Calculated properties

Compound; Space group; Method; Altermagnetic (AM) stabilisation energy ΔE = min(E_non-AM) − min(EAM) [meV per magnetic atom]
cesium molybdenum bromide CsMo2Br7; I41/amd, No. 141; r2SCAN+U+rVV10; -4.8
MnMoO(PO4); C2/c, No. 15; DFT-r2SCAN; -7.5